We ran GGA-PBE on a (100)-oriented monoclinic niobium chromium carbide NbCr3C4 surface (#12) (thickness t = 9.6 Å) and found that its electron work function is 3.95 eV.

When a (110) slab of gallium bismuthide (thickness t ≈ 13 Å) is calculated with GGA-PBE (remark: doubtful), the electron work function is 3.81 eV.

We ran GGA-PBE on a (100)-oriented orthorhombic TaNbAsP surface (#44) (thickness t = 10.1 Å) and found that its electron work function is 4.79 eV.

We ran GGA-PBE on a (100) film of Pt2GeSi (about 8 Å thick ({110} on the underlying tetragonal axes), with Sn for the outermost Ge) and found that its electron work function is 4.30 eV.

When the (11-20) surface of WMoN2 (P3m1) (4.4 Å film) is calculated with GGA-PBEsol, the electron work function is 3.71 eV.

We ran GGA-PBE on the (0001) surface of D019 Ti3Sn (P63/mmc) (4.7 Å film) and found that its electron work function is 4.25 eV.

When the (10-10) surface plane of rhombohedral ReRu intermetallic (#166) (thickness t = 5.5 Å) is calculated with GGA-PBEsol, the electron work function is 4.69 eV.

We ran DFT-LDA on a neutral tellurium-on-bismuth antisite in a sheet of BiSbTe3 (20 atoms per supercell) (remark: doubtful) and found that its electron work function is 4.85 eV.

When the (110) surface plane of tetragonal MnAu4 intermetallic (#87) (thickness t = 4.5 Å) is calculated with DFT-LDA, the electron work function is 5.13 eV.

When a neutral titanium vacancy in a sheet of titanium disulfide (48 atoms per supercell) is calculated with GGA-PBE, the electron work function is 6.27 eV.

When the (10-10) surface of PtAu (R-3m) (5.8 Å film) is calculated with GGA-PBEsol, the electron work function is 5.56 eV.

When a (11-20) slab of titanium tantalum carbide TiTaC (ca. 9 Å thick, outermost tantalum exchanged for niobium) is calculated with r²SCAN, the electron work function is 3.21 eV.